DFT results

Within r²SCAN+rVV10, a (11-20) slab of trigonal CsPbBiCl6 (cesium lead bismuth chloride) [P312] (d_slab = 14.6 Å) is found to have an ionisation energy of 6.97 eV.

A (10-10) slab of trigonal LiTl2TiCl6 (lithium thallium titanium chloride) [P-3m1] (d_slab = 17.8 Å) was studied in MS-PBEl, where its ionisation energy equals 4.49 eV.

Within LDA, a (110) slab of tetragonal LiAlTe2 (lithium aluminum telluride) [I-42d] (d_slab = 6.7 Å) is found to have an ionisation energy of 5.78 eV.

Within PBEsol, a (010) slab of orthorhombic SrAu2SiSe4 [I222] (d_slab = 11.6 Å) is found to have an ionisation energy of 5.03 eV.